First-principles data

tetragonal Mg₃₀ZnCoO₃₂ (P4/mmm, No. 123); HSE; magnitude of the largest Co magnetic moment within atomic spheres 2.61 μ_B
triclinic C₆H₁₆Cl₂P₂Sn (P1̄, No. 2); r2SCAN+rVV10; effective mass of holes at an angle of 5° to [111̄] 1.9 mₑ; effective mass of holes at an angle of 26° to [11̄0] 5.4 mₑ; effective mass of holes at an angle of 7° to [011] 22 mₑ
trigonal NaPbYCl₆ (P3̄1c, No. 163); r2SCAN+rVV10; electron DOS mass mde 2.6 mₑ; effective conduction band density of states (300 K) 1.1e+20 per cm³; spacing of the two lowest CBs 0.15 eV; effective mass of holes 0.84 mₑ; hole DOS mass mdh 0.79 mₑ; Nv at 300 K 1.8e+19 per cm³
rhombohedral BaRh₁₂P₆ (R3̄m, No. 166); r²SCAN; imaginary part of the interband dielectric function at 3 eV 13; imaginary part of the interband dielectric function at 5 eV 8.3
NaBiO2 (C2/c); HSE; calculated E_gap 2.00 eV
orthorhombic YSc₂Cu₄Ge₄ (Immm, No. 71); r²SCAN; colour parameter L* 76; redness (a*) 0.00; CIELAB b* 0.00; C* value in CIELAB color space 0.00
hexagonal Ba₃SrNb₂O₉ (P6₃/mmc, No. 194); HSE; calculated lowest direct bandgap 4.96 eV; calculated band gap in the presence of spin-orbit coupling 4.95 eV
orthorhombic Ni₃Ge (Pmmn, No. 59); r²SCAN; Ni 3d orbital occupancy per atom 8.9; mean energy of the filled nickel 3d states measured from the Fermi level -1.99 eV; Ge 4s orbital occupancy per atom 1.4; mean energy of the filled germanium 4s states measured from the Fermi level -10.18 eV; Ge 4p orbital occupancy per atom 3.2; mean energy of the filled germanium 4p states measured from the Fermi level -4.90 eV
orthorhombic SrLaCuSe₃ (Cmcm, No. 63); r2SCAN+rVV10; La 5d orbital occupancy per atom 1.9; La 4f orbital occupancy per atom 0.2; mean energy of the filled lanthanum 4f states measured from the valence band edge -1.35 eV; Cu 3d orbital occupancy per atom 9.8; mean energy of the filled copper 3d states measured from the valence band edge -1.64 eV; Se 4p orbital occupancy per atom 4.9
orthorhombic LaPt₂Al (Pnma, No. 62); r²SCAN; density of states at the Fermi level with spin-orbit coupling 0.57 per eV per atom; SOC-corrected cohesive energy 5.63 eV/atom
Rb2Np2S5 (Cmce); r2SCAN+rVV10; Np–S nearest-neighbor distance 2.70 Å; Rb–S nearest-neighbor distance 3.28 Å
triclinic K₂CdSb(SH)S₃ (P1̄, No. 2); r2SCAN+rVV10; B/G 2.06; longitudinal sound velocity 3.44 km s⁻¹; transverse acoustic velocity 1.87 km s⁻¹; mean acoustic wave velocity 2.08 km s⁻¹; characteristic Debye temperature Θ 211 K; amorphous limit of the lattice thermal conductivity 0.46 W m-1 K-1
monoclinic C₅H₆ClCrNO₃ (Cc, No. 9); r2SCAN+rVV10; Cr NQCC (absolute value) 22.4 MHz; position of the highest-frequency peak in the chromium NQR spectrum 11.3 MHz; main component Vzz of the EFG tensor at Cl 15.3 ×10²¹ V/m²; Cl-site field-gradient asymmetry parameter 0.02; Cl NQCC (absolute value) 30.2 MHz; position of the highest-frequency peak in the chlorine NQR spectrum 15.1 MHz
huntite-type LuAl₃(BO₃)₄; r2SCAN shifted to the HSE06 gap; direct absorption onset at α = 1 μm⁻¹ 7.80 eV; calculated blueshift of the absorption onset from the bandgap 0.09 eV; direct absorption onset at α = 10 μm⁻¹ 8.41 eV; α at 589 nm (direct transitions only) 0.00 per μm; maximum theoretical PV efficiency for a 0.5-micrometer-thick absorber (direct absorption only) 0.0 %
monoclinic ZnBeSe₂ (Cm, No. 8); r²SCAN; mean Bader atomic volume of zinc 14.2 Å³; mean Bader atomic volume of beryllium 2.4 Å³; mean Bader atomic volume of selenium 31.3 Å³
hexagonal Sc₃RhIn₃Ge₂ (P6̄2m, No. 189); r²SCAN; density of states at the Fermi energy 0.31 per eV per atom
orthorhombic Ag₄AuF₅ (Immm, No. 71); r²SCAN; calculated band gap in the presence of spin-orbit coupling 0.00 eV
monoclinic CrMnZn₂ (Pm, No. 6); r²SCAN; density of states at the Fermi energy 0.40 per eV per atom
monoclinic RbTl₃Ce₂S₆ (C2/m, No. 12); r2SCAN with spin–orbit coupling; spin splitting ΔEVB 0.00 meV; valence-band spin-splitting coefficient α 0.00 eV Å; CB spin splitting 0.00 meV; conduction-band spin-splitting coefficient α 0.00 eV Å
monoclinic TiNbO₄ (C2/m, No. 12); HSE; calculated E_gap 1.48 eV
HfZrPt2Sn2 (Pm); r²SCAN; distance to the convex hull 0.0 meV per atom; cohesive energy 6.11 eV/atom; density 11.58 g/cm3; ΔEf with SOC -1.118 eV/atom
hexagonal SnTaS₂ (P6₃/mmc, No. 194); r²SCAN; ħω_p (intraband, unscreened) 4.34 eV; smallest principal Drude plasma energy ħω_p 2.40 eV; −ε1/ε2 at 633 nm 0.21; solar absorptance at zero transmittance 49 %; luminous transmittance T_lum for a 10 nm thin film 50 %; avg. Im ε_inter for λ from 800 to 2500 nm 10
hexagonal Nd₃CuGeS₇ (P6₃, No. 173); r²SCAN; bulk modulus 69 GPa
tetragonal ZrMnAs (I4/mmm, No. 139); r²SCAN; plasma energy ħω_p 2.49 eV; Fermi velocity vF (rms) 3.14 ×10⁵ m/s; ρ0λ product 26.6 ×10⁻¹⁶ Ω m²; minimum unscreened plasma frequency 2.44 eV; largest intraband plasma frequency 2.58 eV; resistivity–mean free path product along the best axis 24.0 ×10⁻¹⁶ Ω m²